First-principles data

Compound  Space group  Theory  Result
Sc3Pd2Al4  C2/m  r²SCAN  450 nm reflectance 42 %; 550 nm reflectance 51 %; 633 nm reflectance 57 %; 650 nm reflectance 58 %
CuScSe2  C2/m  r²SCAN  calculated Eg (direct) 0.77 eV
Hf4NiGe  I422  r²SCAN  V/N 18.6 A^3/atom
Y2Ni2Pt  Immm  r²SCAN  unscreened plasma frequency 3.51 eV; vF,rms 3.00 ×10⁵ m/s; interconnect figure of merit ρλ 13.1 ×10⁻¹⁶ Ω m²; smallest principal plasma frequency 3.08 eV; maximum plasma energy ħω_p 3.80 eV; ρλ along the most favorable axis 11.2 ×10⁻¹⁶ Ω m²